Simulation summary

orthorhombic Hf0.5Zr0.5O2(100)/amorphous SiO2 stack, Zr atom (bonded to 6 O at 2.04 to 2.43 Å and 1 Zr at 3.28 Å; 2.0 Å from the defect's centre; 4.2 Å into the orthorhombic Hf0.5Zr0.5O2 from the interface) at an O vacancy (charge -2; 5.9 Å into the orthorhombic Hf0.5Zr0.5O2 from the interface) in a stack
functional: hybrid DFT (HSE06)
remark: one small model of the interface; the alloy is an ordered stand-in
intrinsic-atomic-orbital (IAO) charge of Zr (ground state): 1.14 e